We ran HSE06 + transition-state theory with a kT/h prefactor on an O vacancy near the interface of SiO2 on Si(001) (0.0 Å into the Si from interface 1, total charge +1, reaction: Si-H-Si → Si-Si + H on a nearby anion) (remark: one path at one site in one model; more than one step, with one saddle converged; not checked against measurements) and found that its log10 of the zero-point-corrected forward rate per second (at 125 °C) is -4.4, its log10 of the zero-point-corrected forward rate per second (at 400 °C) is 2.9, its log10 of the zero-point-corrected reverse rate per second (at 125 °C) is -0.2 and its log10 of the zero-point-corrected reverse rate per second (at 400 °C) is 5.4. When a Si dangling bond (backed by three O) near the interface of SiO2 on the polar faces of 4H-SiC (4.6 Å into the amorphous SiO2 from interface 1, the Si face, (0001), of 4H-SiC against SiO2, total charge 0, reaction: Si-H + HF → Si-F + H2) is calculated with HISS + transition-state theory with a kT/h prefactor (remark: one path at one site in one model; not checked against measurements), the log10 of the zero-point-corrected forward rate per second (at 125 °C) is -8.3, the log10 of the zero-point-corrected forward rate per second (at 400 °C) is 0.6, the log10 of the zero-point-corrected reverse rate per second (at 125 °C) is -23.9 and the log10 of the zero-point-corrected reverse rate per second (at 400 °C) is -8.7.